DFT results

At the r²SCAN+rVV10 level, Cd₂GeSe₄ (space group I4̄) shows a distance between the nearest germanium and selenium atoms of 2.37 angstrom and a distance between the nearest cadmium and selenium atoms of 2.65 angstrom.
At the r²SCAN+U level, TlUCl₆ (space group C2/m) shows a distance between the nearest uranium and chlorine atoms of 2.53 angstrom and a distance between the nearest thallium and chlorine atoms of 3.35 angstrom.
According to r2SCAN, Bi₂In₄S₉ (space group P3̄c1) has a distance between the nearest indium and sulfur atoms of 2.59 angstrom and a distance between the nearest bismuth and sulfur atoms of 2.75 angstrom.
At the r²SCAN+rVV10 level, K₂Mg₂Se₂S (space group C2/m) shows a distance between the nearest magnesium and sulfur atoms of 2.35 angstrom, a distance between the nearest magnesium and selenium atoms of 2.60 angstrom and a distance between the nearest potassium and sulfur atoms of 3.11 angstrom.
According to r2SCAN, CaAu₂Si (space group Cmcm) has a distance between the nearest gold and silicon atoms of 2.50 angstrom and a distance between the nearest calcium and silicon atoms of 2.97 angstrom.
According to r2SCAN, Ag₂ZnZr₂F₁₄ (space group C2/m) has a distance between the nearest zirconium and fluorine atoms of 2.00 angstrom, a distance between the nearest zinc and fluorine atoms of 2.01 angstrom and a distance between the nearest silver and fluorine atoms of 2.02 angstrom.
According to r2SCAN, Am2Hf2O7 (space group Fd-3m) has a distance between the nearest hafnium and oxygen atoms of 2.08 angstrom and a distance between the nearest americium and oxygen atoms of 2.30 angstrom.
At the r²SCAN+rVV10 level, Rb5Nb2S4Cl9 (space group Immm) shows a minimum S–S interatomic distance of 2.01 angstrom, a distance between the nearest niobium and sulfur atoms of 2.50 angstrom, a distance between the nearest niobium and chlorine atoms of 2.53 angstrom and a distance between the nearest rubidium and chlorine atoms of 3.17 angstrom.
At the r2SCAN level, Ni3Sb2Se2 (space group C2/m) shows a distance between the nearest nickel and selenium atoms of 2.30 angstrom and a distance between the nearest nickel and antimony atoms of 2.62 angstrom.
At the r2SCAN level, NbV₂Al (space group Fm3̄m) shows a distance between the nearest niobium and vanadium atoms of 2.72 angstrom and a distance between the nearest vanadium and aluminum atoms of 2.72 angstrom.
According to r²SCAN+rVV10, BaLa₃Se₄ (space group P6₃/mmc) has a distance between the nearest lanthanum and selenium atoms of 3.03 angstrom and a distance between the nearest barium and selenium atoms of 3.25 angstrom.
According to r2SCAN, FeCo₅ (space group P4/mmm) has a minimum Co–Co interatomic distance of 2.46 angstrom and a minimum Fe–Fe interatomic distance of 2.48 angstrom.